DFT results

crystal & system & theory & remark & result \\
\hline
amorphous Si₃N₄ with 4.3×10¹⁴ cm⁻² NH₂ and 4.3×10¹⁴ cm⁻² NH & (cyclopentadienyl)tris(dimethylamido)hafnium adsorbed, A = 1.16 nm² per cell & transition-state theory on rev-vdW-DF2//r2SCAN+rVV10 & not checked against measurements; a lower, reacted state exists; one patch of a glass that a learned potential made; the slab has a lower form & Arrhenius activation energy of molecular desorption (250 °C) 0.84 eV; log10 of the rate constant of molecular desorption in s⁻¹ (150 °C) 9.1; log10 of the rate constant of molecular desorption in s⁻¹ (250 °C) 11.1; log10 of the rate constant of molecular desorption in s⁻¹ (350 °C) 12.3 \\
bare amorphous HfO₂ surface & (cyclopentadienyl)tris(dimethylamido)hafnium adsorbed, A = 1.19 nm² per cell & r2SCAN+rVV10 & crowded by its periodic images; one patch of a glass that a learned potential made & molecular adsorption energy (negative if bound) -3.19 eV \\
bare TiN(100) & reaction [C4H9S]* + Y(MeCp)3 → MeCp* + [C4H9S]Y(MeCp)2 (Y(MeCp)3 = tris(methylcyclopentadienyl)yttrium) at a full inhibitor layer of butanethiol (bound by BuSH → C4H9S* + ½ H2; 5.6 per nm²), less one molecule per cell,, 1.78 nm² cell, gas at 10 Pa & transition-state theory on optB88-vdW//r2SCAN+rVV10 & not checked against measurements; from a constrained structure, not a true saddle; its electronic state is in doubt; the final products' energy is unknown; the reference layer relaxed to a lower form; with estimated vibrations & log10 of the net rate per site in s⁻¹, ignoring competing reactions (150 °C) -45.7; log10 of the net rate per site in s⁻¹, ignoring competing reactions (250 °C) -37.4; log10 of the net rate per site in s⁻¹, ignoring competing reactions (350 °C) -31.8 \\
W(110) (clean surface) & tris(methylcyclopentadienyl)yttrium adsorbed on a full inhibitor layer of (dimethylamino)trimethylsilane (bound by SiMe3(NMe2) → SiC5H14N* + ½ H2; 2.0 per nm²), A = 1.48 nm² per cell & transition-state theory on rev-vdW-DF2//r2SCAN+rVV10 & not checked against measurements; with estimated vibrations & Arrhenius activation energy of molecular desorption (250 °C) 0.85 eV; log10 of the rate constant of molecular desorption in s⁻¹ (150 °C) 9.7; log10 of the rate constant of molecular desorption in s⁻¹ (250 °C) 11.7; log10 of the rate constant of molecular desorption in s⁻¹ (350 °C) 13.0 \\